| Crystal | Space group | System | Theory | Electronic density of states near the Fermi level (within about 0.2 eV) [states/eV per atom] | Energy relative to the unstrained structure [meV atom⁻¹] | Mean biaxial stress (tension positive) [GPa] |
|---|---|---|---|---|---|---|
| WC-type HfS | - | (11-20) plane strained biaxially by +2.4%, remaining dimensions unchanged | DFT (PBEsol) | 0.064 | 22.29 | 8.511 |
| Z-phase TaCrN | P4/nmm, no. 129 | (100) plane strained biaxially by +1% | rev-vdW-DF2 | 0.356 | 3.530 | 5.314 |